{"formula": "diamond cubic Si", "sg": "Fd-3m", "case": "complex formed by substitutional Pt and O in an interstitial position, charge -1, spin 1/2, about Cs symmetry, nucleus: Si with 1 Pt at 2.34 Å and 3 Si at 2.34 to 2.36 Å, 2.34 Å from the atom with the most spin, mean of 2 alike", "xc": "HSE06", "remark": "sensitive to the k-mesh; rough, as it's sensitive to the k-mesh; the isotropic part lacks core polarization", "²⁹Si principal hyperfine coupling constant (smallest in magnitude) [MHz]": -84.4, "median-magnitude eigenvalue of A(²⁹Si) [MHz]": -86.0, "²⁹Si HF tensor principal value Aii (largest in magnitude) [MHz]": -135}